{"formula": "amorphous In-Ga-Zn-O (In:Ga:Zn = 1:3:6)", "case": "Zn atom (with a share of the trapped electrons; neighbours O at 1.98, 2.01 and 2.16 Å; nearest metal Zn at 2.55 Å; 1.67 Å from the defect) at an O vacancy (charge 0; the missing O was bonded to 1 In, 1 Ga and 2 Zn; nearest metals Zn at 1.6 Å, Zn at 1.7 Å, In at 2.2 Å, Ga at 2.4 Å and Zn at 2.8 Å)", "xc": "LAK on r2SCAN geometries", "remark": "such values missed their lab check; a learned potential made the glass", "QCC C_Q for Zn-67 [MHz]": 21.9, "EFG asymmetry parameter η": 0.50}
{"formula": "amorphous SiO2 with 4.1 OH per nm²", "case": "band of the torsion of OH bonded to Si (one mode per cell) at the reacting site before the step O-H* + SiMe3(NEt2) → O-SiMe2(NEt2)* + CH4, 1.5 nm² cell", "xc": "rev-vdW-DF2", "remark": "such values missed their lab check in r2SCAN+rVV10; one small patch, and a learned potential made the glass; less sure, as it couples to atoms that were held", "harmonic vibrational wavenumber ν̃ [cm⁻¹]": 508}
{"formula": "post-reaction complex of the ligand exchange SnH3(CH3) + AlH3 → SnH4 + AlH2(CH3) in the gas phase", "case": "in the singlet electronic state", "xc": "ωB97X-D3(BJ)", "entropy change from the isolated reactants at 298 K and 1 bar [J/(mol K)]": -114.5, "d(Sn–Al) of the additional bond between the reactants [Å]": 3.12, "MBO(Sn–Al) for the additional bond between reactants 1 and 2": 0.20, "Σq_Hirshfeld (atoms of reactant 1) [e]": 0.03}
{"formula": "Cu", "sg": "Fm-3m", "case": "Mo-Ti pair (Mo on Cu's site and Ti on Cu's site), 108-site supercell, 3.60 Å apart, on lattice sites 3.57 Å apart, sharing 4 host neighbours", "xc": "r²SCAN", "closest Ti-Cu contact [Å]": 2.56, "offset Δr(Ti) from the lattice site [Å]": 0.01}
{"formula": "adsorbate-free Mo(110)", "case": "band of the antisymmetric N-H stretch of NH2 bonded to Mo and N (one mode per cell) at the reacting site after the step N2H4 → NHNH2* + H* (N2H4 dissociates at a bond to H), in-plane cell area of 1.1 nm²", "xc": "r2SCAN+rVV10", "remark": "the product may have lower forms", "mean length of the bonds involved in the stretch [Å]": 1.020, "Cartesian interatomic force constant along the bond [eV/Å²]": 38.3}
{"formula": "clean (0001) surface of ruthenium", "case": "one impact of a neutral 75 eV Ar atom, launched straight down at a 0 K slab, toward a spot 0.1 Å from the middle of the widest space between top atoms, on a line 1.46 Å from one top Ru and 1.58 Å from a second, depths counted down from the highest host atom, negative values lying above it", "xc": "r2SCAN molecular dynamics", "remark": "one trajectory, not a mean", "kinetic energy of the projectile at t = 22.5 fs [eV]": 39.83, "kinetic energy of the projectile at t = 27.3 fs [eV]": 28.73, "kinetic energy of the projectile at t = 30.5 fs [eV]": 2.81, "kinetic energy of the projectile at t = 40 fs [eV]": 7.14, "kinetic energy of the projectile at t = 62.2 fs [eV]": 8.02, "kinetic energy of the projectile at t = 92.5 fs [eV]": 8.86}
{"formula": "cubic scandium oxide", "sg": "Ia-3, no. 206", "case": "substitutional Au impurity at the Sc site (Au_Sc), 24d site, coordinated by 6 O at 2.12 Å on average, elemental reservoirs", "xc": "HSE06", "remark": "a hybrid suits this metal reservoir poorly; not checked against measurements", "defect formation energy of the -2 charge state for E_F at the valence band edge [eV]": 16.75}
{"formula": "3C-silicon carbide", "case": "substitutional Fe impurity at the C site (Fe_C), net charge +3, 3 unpaired e⁻, Fe relaxes off-site to a V-Fe_i-like complex, 1E20 defects/cc, no scattering by free electrons or holes", "xc": "PBEsol (partly with r2SCAN force constants) + T-matrix and Boltzmann transport", "remark": "the same calculation in r2SCAN missed its lab check on dopants that give free carriers; the defect's scattering is probably a little low; leaves out scattering by the defect's spin or reorientation; may not be converged in the phonon mesh; from a small supercell, whose images affect the defect strongly", "200 K lattice thermal conductivity [W/m·K]": 225, "400 K lattice thermal conductivity [W/m·K]": 127, "600 K lattice thermal conductivity [W/m·K]": 93.3}
{"formula": "H-covered diamond(111) with one H per top C site", "case": "ordered monolayer of the alkene C20H40 (C-H* + R-CH=CH2 → C-CH2CH2R*, R = octadecyl), Γ = 4.56 molecules nm⁻², 1/cell", "xc": "r2SCAN+rVV10 on rev-vdW-DF2 geometries", "remark": "this kind of calculation missed its lab check; such changes were mostly too negative", "work function change upon coating (vacuum level shift, no band bending) [eV]": -0.40}
{"formula": "hydroxylated α-Al2O3(0001), with 15.3 bridging OH per nm²", "case": "reaction O-H* + SiMe4 → O-SiMe3* + CH4 (first ligand exchange), in-plane supercell area of 1.37 nm²", "xc": "HSE06-D3(BJ)//r2SCAN+rVV10", "remark": "r2SCAN+rVV10 missed its lab check on barriers", "transition-state energy above the adsorbed reactants [eV]": 2.37, "energy of the transition state with respect to the infinitely separated reactants [eV]": 1.84, "activation barrier for the reverse reaction, starting from the adsorbed products [eV]": 1.70, "maximum rise in energy from any state to a later one on the full reaction and desorption profile [eV]": 2.37}
{"formula": "silicon", "case": "Ge–Au complex (Ge_Si–Au_Si), charge 0, spin 3/2, about C3v symmetry, nucleus: Ge with 3 Si at 2.38 Å and 1 Au at 2.52 Å, part of the defect, 2.52 Å from the atom with the most spin", "xc": "HSE06", "remark": "the ground state is unsure; the isotropic part lacks core polarization", "⁷³Ge Fermi contact hyperfine interaction [MHz]": -15.5, "anisotropic ⁷³Ge hyperfine coupling constant b (A∥ = a + 2b) [MHz]": -5.18}
{"formula": "amorphous In-Ga-Zn oxide (In:Ga:Zn = 1:4:1)", "case": "Ga atom (bonded to 4 O; 2.64 Å from the defect) at an O vacancy holding two H (charge +2; as one H on metal and a hydroxyl; the missing O was bonded to 2 Ga and 1 Zn; nearest metals Ga at 1.9 Å, Ga at 2.2 Å, Zn at 2.6 Å, Ga at 3.0 Å and Ga at 3.6 Å)", "xc": "HSE06 on r2SCAN geometries", "remark": "such values missed their lab check; a learned potential made the glass", "C_Q(⁷¹Ga) [MHz]": 12.0}
{"formula": "fluorinated bixbyite In2O3(111), with 3.4 F per nm²", "case": "reaction In* + 3 F* + 3 iPrOH(g) → In vacancy + In(OiPr)3(g) + 3 HF(g) at a top In atom (originally bonded to 3 O and 3 F), 1.78 nm² cell", "xc": "rev-vdW-DF2//r2SCAN+rVV10", "remark": "r2SCAN+rVV10 missed its lab check on which materials etch", "overall reaction energy per removed atom [eV]": 6.23}
{"formula": "(0001)-oriented wurtzite AlN between short-circuited (110)-oriented IrAl electrodes", "case": "8 cation planes thick, CsCl-type IrAl strained to fit the film, abrupt single-domain model, polarized from bottom to top, with one N moved from the film's outermost layer into the electrode at the bottom interface, one per 83 Å², neutral cell", "xc": "PBEsol with a finer k-mesh on r2SCAN+rVV10 geometries", "remark": "not checked against measurements; the electrode is strained by up to 5.8%; an electrode reconstructed; the defect may be spread over several sites", "reaction energy for nitrogen transfer from the film into the electrode [eV]": 2.83}
{"formula": "a-InZnO (In:Zn = 1:5)", "case": "Zn atom (bonded to 4 O; 3.73 Å from the defect) at an O vacancy holding two H (charge +2; as one H on metal and a hydroxyl; the missing O was bonded to 4 Zn; nearest metals Zn at 1.9 Å, Zn at 2.0 Å, Zn at 2.2 Å, Zn at 2.4 Å and Zn at 2.7 Å)", "xc": "LAK on r2SCAN geometries", "remark": "such values missed their lab check; a learned potential made the glass", "QCC C_Q for Zn-67 [MHz]": 29.6}
{"formula": "monoclinic HfO2", "sg": "P21/c", "case": "Lu on Hf's site next to interstitial Cu, in its lowest form at each charge", "xc": "r²SCAN", "remark": "the supercell may bias an open shell's anisotropy; not checked against measurements", "rate of change of the formation energy with equibiaxial tensile strain in (001), charge +1, Fermi level at the top of the valence band [meV/%]": -206, "rate of change of formation energy with axial tensile strain, stress applied along [100] only, charge +1, electron chemical potential at the valence band maximum [meV/%]": -100}
{"formula": "amorphous In-Ga-Zn oxide (In:Ga:Zn = 5:1:6)", "case": "O atom (bonded to 4 In; 3.01 Å from the defect) at interstitial H (charge -1; as a hydroxyl; nearest metals In at 2.6 Å, In at 2.6 Å, In at 2.6 Å, Ga at 2.7 Å and Zn at 2.9 Å)", "xc": "r²SCAN", "remark": "such values missed their lab check; a learned potential made the glass; it may ionize in a larger cell; metals trap two of the electrons, and in HSE06 such forms are almost never as stable as charge +1; includes a lasting rearrangement of the glass", "oxygen-17 quadrupolar coupling C_Q [MHz]": 2.96, "EFG asymmetry parameter η": 0.83}
{"formula": "transition state in the aqueous cleavage of the Ge-O bond of Ge(GeH3)2(OH)-OGeH3 (a cluster model of germanium's native oxide) by HF with H3O⁺", "case": "3 further explicit waters, etchant at 1 mol/L, its parts already together, direct path with no adduct; at this point: Ge-F forms, Ge-O breaks and 3 H transfers", "xc": "ωB97M-V/SMD//B3LYP-D4", "Wiberg bond index (WBI) for the Ge-O bond to the departing group": 0.43, "central Ge atomic charge (IAO) [e]": 0.87, "IAO atomic charge on the departing O atom [e]": -0.77, "Wiberg bond order of the Ge–F bond being formed": 0.18}
{"formula": "aqueous [Ce(NCS)(H2O)7]²⁺", "case": "dodecahedral, doublet, ligand bound by 1 N; ligand, in any protonation state: thiocyanate", "xc": "B3LYP-D4/C-PCM with no outer waters", "Ce–N(ligand) bond length [Å]": 2.502, "distance from Ce to the nearest coordinated water oxygen [Å]": 2.555, "largest Ce–O_w bond distance [Å]": 2.594}
{"formula": "bilayer of WSiGeN4 (N-Ge-N-W-N-Si-N from the bottom) on MoSi2N4 midway between AbBcBbA BcCaCcB and AbBcBbA CaAbAaC stacking", "case": "atomic planes listed from the bottom, A/B/C for anions, layers strained to share one in-plane unit cell", "xc": "HSE06-D3(BJ) on r2SCAN+rVV10 geometries", "remark": "not checked against measurements", "electrostatic potential offset between vacuum plateaus (top minus bottom) [mV]": 576.0}
{"formula": "post-reaction complex of the ligand exchange Ta(CH3O)5 + AlCl3 → Ta(CH3O)4Cl + Al(CH3O)Cl2 in the gas phase", "case": "in the singlet electronic state", "xc": "ωB97X-D3(BJ)", "Al-O bond distance (bond that forms during the reaction) [Å]": 1.79, "Al-O MBO (bond formed on reaction)": 0.75}
{"formula": "beta-Si3N4", "sg": "P63/m", "case": "C on Si's site next to Hf on Si's site, in its lowest form at each charge", "xc": "DD-r2SCAN", "remark": "not checked against measurements", "P_min (q = 0), lowest principal value of the elastic dipole tensor P_ij (P > 0 for expansion) [eV]": -1.9, "median of the three elastic dipole tensor eigenvalues for the defect with charge 0 (positive when the crystal tends to expand) [eV]": 0.4, "largest principal value of the elastic dipole tensor in charge state 0 (positive for lattice expansion) [eV]": 25.7}
{"formula": "rhombohedral antimony telluride", "case": "Ar interstitial (Ar_i)", "xc": "HSE06", "d_min(Ar–Te), q = 0 [Å]": 3.16}
{"formula": "orthorhombic yttrium fluoride", "case": "substitutional Ca impurity at the Y site (Ca_Y)", "xc": "HSE06", "d_min(Ca–F), q = +1 [Å]": 2.28, "Ca displacement from the ideal lattice site, charge state +1 [Å]": 0.19, "d_min(Ca–F), q = 0 [Å]": 2.22, "Ca displacement from the ideal lattice site, charge state 0 [Å]": 0.24, "d_min(Ca–F), q = -1 [Å]": 2.35, "Ca displacement from the ideal lattice site, charge state -1 [Å]": 0.05}